RbBaZn₂F₈ (I4̄, #82) / r2SCAN meta-GGA / magnetization 0.056 T / Fermi-level spin polarization -100 %
Co₃Ni (Pmmn, #59) / r2SCAN meta-GGA / magnetization 1.65 T / Fermi-level spin polarization -51 %